Calculated properties

- wurtzite ZnO (P63mc), As on O's site, net spin 0 μB at charge +5 and 1 μB at charge +4, in a metastable form at charge +5: DD-r2SCAN (remark: it has rearranged away from the named sites; one charge is never the lowest (negative U); the same atoms are lower as another defect; an unsure charge correction; such values missed their lab check) relaxation energy (charge +5, from the geometry of charge +4) 2.38 eV
- alpha-Al2O3 (R-3c), interstitial Ni, net spin 0 μB at charge 0 and 1 μB at charge -1: r2SCAN (remark: one charge is never the lowest (negative U); from an extrapolated curve; such values missed their lab check) relaxation energy (charge -1, from the geometry of charge 0) 1.63 eV, Huang Rhys factor (charge -1, from the geometry of charge 0) 37
- A-La2O3, antimony at the lanthanum position (SbLa), spin-polarized, total moment 0 μB at charge state +2 and 1 μB at charge state +1, not the lowest-energy structure but a metastable one at charge state +2: HISS (remark: one charge is never the lowest (negative U); such values missed their lab check) relaxation energy (charge +2, from the geometry of charge +1) 1.49 eV, Huang Rhys factor (charge +2, from the geometry of charge +1) 60, effective phonon energy (charge +2, along the +2/+1 configuration coordinate) 21 meV, relaxation energy (charge +1, from the geometry of charge +2) 1.99 eV, Huang Rhys factor (charge +1, from the geometry of charge +2) 62, effective phonon energy (charge +1, along the +2/+1 configuration coordinate) 29 meV
- α-quartz SiO2 (P3221), Al on Si's site next to As on Si's site, net spin 1 μB at charge -1 and 0 μB at charge -2: DD-r2SCAN (remark: one charge is never the lowest (negative U); the pair isn't bound at some charges; such values missed their lab check) relaxation energy (charge -1, from the geometry of charge -2) 1.77 eV, Huang Rhys factor (charge -1, from the geometry of charge -2) 42, effective phonon energy (charge -1, along the -1/-2 configuration coordinate) 36 meV, relaxation energy (charge -2, from the geometry of charge -1) 2.05 eV, Huang Rhys factor (charge -2, from the geometry of charge -1) 46, effective phonon energy (charge -2, along the -1/-2 configuration coordinate) 39 meV
- monoclinic HfO2, hydrogen-indium pair (H_i–In_Hf), spin-polarized, total moment 1 μB at charge state -1 and 0 μB at charge state -2, not the lowest-energy structure but a metastable one at charge state -2: DD-r2SCAN (remark: one charge is never the lowest (negative U); a lower electronic state was found; the pair isn't bound at some charges; such values missed their lab check) relaxation energy (charge -1, from the geometry of charge -2) 0.85 eV, Huang Rhys factor (charge -1, from the geometry of charge -2) 23, effective phonon energy (charge -1, along the -1/-2 configuration coordinate) 28 meV, relaxation energy (charge -2, from the geometry of charge -1) 0.65 eV, Huang Rhys factor (charge -2, from the geometry of charge -1) 17, effective phonon energy (charge -2, along the -1/-2 configuration coordinate) 27 meV
- 4H-SiC (P63mc), S on C's site next to interstitial C, on the quasi-cubic site of C, net spin 1 μB at charge +3 and 0 μB at charge +2, in a metastable form at charge +2: r2SCAN (remark: the pair isn't bound at some charges; such values missed their lab check) relaxation energy (charge +3, from the geometry of charge +2) 0.78 eV, Huang Rhys factor (charge +3, from the geometry of charge +2) 20, effective phonon energy (charge +3, along the +3/+2 configuration coordinate) 35 meV, relaxation energy (charge +2, from the geometry of charge +3) 0.69 eV, Huang Rhys factor (charge +2, from the geometry of charge +3) 12, effective phonon energy (charge +2, along the +3/+2 configuration coordinate) 51 meV
- rutile SnO2, gallium at the tin position (GaSn), total magnetization (μB): 1 for q = 0, 0 for q = -1: DD-r2SCAN (remark: such values missed their lab check) relaxation energy (charge 0, from the geometry of charge -1) 1.09 eV, Huang Rhys factor (charge 0, from the geometry of charge -1) 33, effective phonon energy (charge 0, along the 0/-1 configuration coordinate) 28 meV, relaxation energy (charge -1, from the geometry of charge 0) 1.38 eV, Huang Rhys factor (charge -1, from the geometry of charge 0) 39, effective phonon energy (charge -1, along the 0/-1 configuration coordinate) 31 meV
- diamond cubic Si (Fd-3m), S on Si's site next to Se on Si's site, net spin 0 μB at charge +2 and 1 μB at charge +1: DD-r2SCAN (remark: such values missed their lab check) relaxation energy (charge +2, from the geometry of charge +1) 0.02 eV, Huang Rhys factor (charge +2, from the geometry of charge +1) 1.0, effective phonon energy (charge +2, along the +2/+1 configuration coordinate) 24 meV, relaxation energy (charge +1, from the geometry of charge +2) 0.02 eV, Huang Rhys factor (charge +1, from the geometry of charge +2) 0.99, effective phonon energy (charge +1, along the +2/+1 configuration coordinate) 24 meV
- B1 MgO, iron at the magnesium position (FeMg), total magnetization (μB): 4 for q = +2, 5 for q = +1: DD-r2SCAN (remark: from an extrapolated curve; such values missed their lab check) relaxation energy (charge +2, from the geometry of charge +1) 1.20 eV, Huang Rhys factor (charge +2, from the geometry of charge +1) 18
- tetragonal GeO2, copper at the germanium position (CuGe), total magnetization (μB): 2 for q = -1, 1 for q = -2: r2SCAN (remark: such values missed their lab check) relaxation energy (charge -1, from the geometry of charge -2) 0.75 eV, Huang Rhys factor (charge -1, from the geometry of charge -2) 11, effective phonon energy (charge -1, along the -1/-2 configuration coordinate) 59 meV, relaxation energy (charge -2, from the geometry of charge -1) 0.75 eV, Huang Rhys factor (charge -2, from the geometry of charge -1) 11, effective phonon energy (charge -2, along the -1/-2 configuration coordinate) 59 meV
- bixbyite In2O3, nitrogen interstitial (N_i), total magnetization (μB): 0 for q = +3, 1 for q = +2: r2SCAN (remark: a lower electronic state was found; such values missed their lab check) relaxation energy (charge +3, from the geometry of charge +2) 1.08 eV
- wurtzite AlN (P63mc), tantalum at the aluminum position (TaAl), total magnetization (μB): 1 for q = +1, 2 for q = 0: r2SCAN (remark: such values missed their lab check) relaxation energy (charge +1, from the geometry of charge 0) 0.76 eV, Huang Rhys factor (charge +1, from the geometry of charge 0) 18, effective phonon energy (charge +1, along the +1/0 configuration coordinate) 35 meV, relaxation energy (charge 0, from the geometry of charge +1) 0.73 eV, Huang Rhys factor (charge 0, from the geometry of charge +1) 17, effective phonon energy (charge 0, along the +1/0 configuration coordinate) 34 meV
- α-GeSe (Pnma), interstitial Ru: r2SCAN+rVV10 with HSE06 band edges (remark: a lower state may be missing; a charge may not be stable; unreliable, as a larger cell changes the relaxation energy greatly) relaxation energy (hole capture at charge -1) 0.26 eV
- β-Ga2O3 (C2/m), vacancy-sulfur pair (VO–SO), at O sites with 3 Ga neighbors (average 1.91 Å) and 3 Ga neighbors (average 1.91 Å), spin moment 0 μB in the +2 charge state and 1 μB in the +1 charge state, with the +2 charge state in a metastable structure: HISS (remark: one charge is never the lowest (negative U); such values missed their lab check) relaxation energy (charge +2, from the geometry of charge +1) 1.62 eV
- wurtzite GaN (P63mc), Mn on Ga's site next to a vacancy of N, net spin 4 μB at charge +3 and 3 μB at charge +2: HISS (remark: a lower electronic state was found; such values missed their lab check) relaxation energy (charge +3, from the geometry of charge +2) 0.87 eV, Huang Rhys factor (charge +3, from the geometry of charge +2) 36, effective phonon energy (charge +3, along the +3/+2 configuration coordinate) 21 meV, relaxation energy (charge +2, from the geometry of charge +3) 0.85 eV, Huang Rhys factor (charge +2, from the geometry of charge +3) 33, effective phonon energy (charge +2, along the +3/+2 configuration coordinate) 22 meV
- sinoite (Si2N2O), bismuth at the silicon position (BiSi), total magnetization (μB): 0 for q = -1, 1 for q = -2: r2SCAN (remark: it has rearranged away from the named sites; one charge is never the lowest (negative U); such values missed their lab check) relaxation energy (charge -1, from the geometry of charge -2) 1.26 eV, Huang Rhys factor (charge -1, from the geometry of charge -2) 60, effective phonon energy (charge -1, along the -1/-2 configuration coordinate) 17 meV, relaxation energy (charge -2, from the geometry of charge -1) 1.20 eV, Huang Rhys factor (charge -2, from the geometry of charge -1) 71, effective phonon energy (charge -2, along the -1/-2 configuration coordinate) 14 meV
- rutile TiO2 (P42/mnm), Fe on Ti's site, net spin 5 μB at charge -1 and 4 μB at charge -2: DD-r2SCAN (remark: depends on the cell's size; from an extrapolated curve; such values missed their lab check) relaxation energy (charge -2, from the geometry of charge -1) 0.76 eV, Huang Rhys factor (charge -2, from the geometry of charge -1) 19
- monoclinic ZrO2 (P21/c), Tc on Zr's site, net spin 2 μB at charge -3 and 1 μB at charge -4, in a metastable form at charge -4: HSE06 (remark: one charge is never the lowest (negative U); the spin is unsure; one charge would lose its carrier to a band; from an extrapolated curve; such values missed their lab check) relaxation energy (charge -4, from the geometry of charge -3) 1.07 eV, Huang Rhys factor (charge -4, from the geometry of charge -3) 33
- tetragonal SrTiO3, chromium at the titanium position (CrTi), total magnetization (μB): 2 for q = 0, 3 for q = -1: r2SCAN (remark: depends on the cell's size; may include a distortion of the host itself; such values missed their lab check) relaxation energy (charge 0, from the geometry of charge -1) 0.83 eV, Huang Rhys factor (charge 0, from the geometry of charge -1) 22, effective phonon energy (charge 0, along the 0/-1 configuration coordinate) 28 meV, relaxation energy (charge -1, from the geometry of charge 0) 0.93 eV, Huang Rhys factor (charge -1, from the geometry of charge 0) 24, effective phonon energy (charge -1, along the 0/-1 configuration coordinate) 30 meV
- diamond-cubic Ge (Fd-3m), Bi on Ge's site next to interstitial O, net spin 1 μB at charge 0 and 0 μB at charge -1: HSE06 (remark: one charge is never the lowest (negative U); the pair isn't bound at some charges; such values missed their lab check) relaxation energy (charge 0, from the geometry of charge -1) 0.23 eV, Huang Rhys factor (charge 0, from the geometry of charge -1) 24, effective phonon energy (charge 0, along the 0/-1 configuration coordinate) 10 meV, relaxation energy (charge -1, from the geometry of charge 0) 0.41 eV, Huang Rhys factor (charge -1, from the geometry of charge 0) 27, effective phonon energy (charge -1, along the 0/-1 configuration coordinate) 15 meV
- sphalerite-type CdTe, rhenium at the cadmium position (ReCd), spin-polarized, total moment 4 μB at charge state +1 and 5 μB at charge state 0, not the lowest-energy structure but a metastable one at charge state +1: DD-r2SCAN (remark: such values missed their lab check) relaxation energy (charge +1, from the geometry of charge 0) 0.30 eV, Huang Rhys factor (charge +1, from the geometry of charge 0) 38, effective phonon energy (charge +1, along the +1/0 configuration coordinate) 7 meV, relaxation energy (charge 0, from the geometry of charge +1) 0.34 eV, Huang Rhys factor (charge 0, from the geometry of charge +1) 43, effective phonon energy (charge 0, along the +1/0 configuration coordinate) 7 meV
- cubic Y2O3 (Ia-3), nickel at the yttrium position (NiY), 6-coordinate Y site, mean Y–O bond length 2.28 Å, spin-only moments 1 μB (charge +2) and 0 μB (charge +1), charge +2 in a higher-lying local minimum: HSE06 (remark: the same atoms are lower as another defect; from an extrapolated curve; such values missed their lab check) relaxation energy (charge +2, from the geometry of charge +1) 0.90 eV, Huang Rhys factor (charge +2, from the geometry of charge +1) 24
- C (Fd-3m), hydrogen-magnesium pair (H_i–Mg_C), total magnetization (μB): 1 for q = 0, 0 for q = -1: r2SCAN (remark: such values missed their lab check) relaxation energy (charge 0, from the geometry of charge -1) 0.08 eV, Huang Rhys factor (charge 0, from the geometry of charge -1) 0.93, effective phonon energy (charge 0, along the 0/-1 configuration coordinate) 90 meV, relaxation energy (charge -1, from the geometry of charge 0) 0.10 eV, Huang Rhys factor (charge -1, from the geometry of charge 0) 1.1, effective phonon energy (charge -1, along the 0/-1 configuration coordinate) 91 meV
- zinc-blende GaP (F-43m), Ag on Ga's site, net spin 1 μB at charge -1 and 0 μB at charge -2: r2SCAN (remark: such values missed their lab check) relaxation energy (charge -1, from the geometry of charge -2) 0.10 eV, Huang Rhys factor (charge -1, from the geometry of charge -2) 5.4, effective phonon energy (charge -1, along the -1/-2 configuration coordinate) 16 meV, relaxation energy (charge -2, from the geometry of charge -1) 0.11 eV, Huang Rhys factor (charge -2, from the geometry of charge -1) 5.6, effective phonon energy (charge -2, along the -1/-2 configuration coordinate) 17 meV